| crystal | space group | system | method | remark | result |
|---|---|---|---|---|---|
| Cd7S4Se3 | R3m | - | Stillinger-Weber (force field) | - | elastic stiffness constant C44 34.08 GPa; Poisson's ratio from the Hill-averaged bulk and shear moduli 0.238; longitudinal sound velocity v_l (polycrystalline) 4.507 km/s; v_t (polycrystal) 2.643 km/s; Debye temperature derived from elastic moduli 294.4 K |
| beta-magnesium silver antimonide | P4/nmm | +2.25% (100) biaxial strain | CHGNet 0.3.0 (machine-learned potential) | without LO-TO splitting | maximum zone-center phonon frequency (no LO-TO splitting) 110 1/cm |
| SrCO3 (strontium carbonate) | R3m | ε_biax = -2.25% in the (11-20) plane, all other strains zero | MS0 | - | strain energy 6.976 meV per atom; average of the two in-plane principal stresses (tension taken as positive) -3.393 GPa |
| K3Sr3P2Sb | P-62m | - | PET-OMAD-S (machine-learned potential) | - | elastic stiffness constant C44 15.17 GPa; Poisson's ratio from the Hill-averaged bulk and shear moduli 0.399 |
| BaMoBiO6 | P312 | - | DFT (PBEsol) | without LO-TO splitting | maximum zone-center phonon frequency (no LO-TO splitting) 693 1/cm |
| Na2LiSb | F-43m | - | DFT (PBEsol) | - | K_0 26 GPa |
| KRbMg2Sb2 | P4mm | - | r2SCAN meta-GGA | - | average high-frequency dielectric constant 6.551; directionally averaged long-wavelength refractive index 2.559 |
| TiBr3 (titanium(III) bromide) | R-3 | - | r2SCAN+D3(BJ) | - | net magnetization 0.25 μB per atom |
| Pb3Sc4O9 | R-3 | - | r2SCAN+rVV10 | - | conduction-band effective mass 0.41 m_0 |
| MgCN2 | R-3m | +2.25% shear strain between [11-20] and [1-100] | DFT (PBEsol) | - | strain energy 0.876 meV per atom; shearing stress 1.149 GPa |
| SrGaAs | P3m1 | - | revTPSS | doubtful: the gap is so narrow that the bands may be inverted | conduction-band effective mass 0.29 m_0 |
| Ti5Pd | Cmmm | - | MACE-MPA-0 (machine-learned potential) | - | frequency of the lowest Γ-point optical mode (negative values denote imaginary frequencies) 61.64 1/cm |
| Pb2Sn3HgS6 | Cm | - | rVV10 | doubtful | directionally averaged hole effective mass (harmonic mean) 0.603 m_0 |
| HfRh2Ga | I4/mmm | - | WC | - | DOS near E_F (about ±0.2 eV) 0.267 states/eV per atom; ⟨v_F⟩ 7.025 10⁵ m/s |
| YZrLi2 | Fm-3m | - | HSE06 hybrid DFT | without LO-TO splitting | maximum zone-center phonon frequency (no LO-TO splitting) 365 1/cm |
| TaWMo2As4 | Pmm2 | lattice fixed to that of TaWMo2P4 | r2SCAN meta-GGA | - | intrinsic resistivity at 300 K 18.7 micro-ohm cm |
| IrAgSn4 | P4/mmm | - | r2SCAN meta-GGA | - | mean atomic volume 23.4 Å³/atom |
| La2InGe | P4/mmm | - | PET-MAD-S 1.6 (machine-learned potential) | - | K_0 57 GPa |
| SrMg2PtCd | I4mm | - | r2SCAN meta-GGA | - | intrinsic resistivity at 300 K 14.6 micro-ohm cm |
| GaAl2N3 | P4/nmm | -2.4% (110) biaxial strain | DFT (PBEsol) | - | frequency of the lowest Γ-point optical mode (negative values denote imaginary frequencies) 136.0 1/cm; directionally averaged lattice thermal conductivity κ_L at room temperature 23.95 W m-1 K-1; in-plane (⊥ c) lattice thermal conductivity at room temperature 27.29 W m-1 K-1; lattice thermal conductivity parallel to c (300 K) 17.26 W m-1 K-1; mean κ_lat of the monoisotopic crystal at room temperature 24.08 W m-1 K-1 |
| WPt3 | Pm-3m | - | SCAN | - | mean atomic volume 14.9 Å³/atom |
| LaCuBi2 | P4/nmm | - | DFT (PBEsol) | - | formation energy -0.58 eV/atom |
| In3Ga2P3As2 | R3m | - | MACE-MPA-0 (machine-learned potential) | - | frequency of the lowest Γ-point optical mode (negative values denote imaginary frequencies) 35.35 1/cm |
| MgCaZn3Te5 | Imm2 | - | r2SCAN+D3(BJ) | - | directionally averaged hole effective mass (harmonic mean) 0.754 m_0 |